Calculated properties

HSE06 on r2SCAN geometries gives an O atom (bonded to 1 In, 1 Ga and 1 Zn; 3.03 Å from the defect) at an O vacancy (charge 0; the missing O was bonded to 1 Ga and 2 Zn; nearest metals Zn at 1.4 Å, Zn at 1.6 Å, Ga at 1.6 Å, Zn at 3.5 Å and Ga at 3.6 Å) in amorphous InGaZnO<sub>4</sub> with a low mass density of 5.24 g cm⁻³ (remark: such values missed their lab check; a learned potential made the glass) a C_Q(¹⁷O) of 5.33 MHz.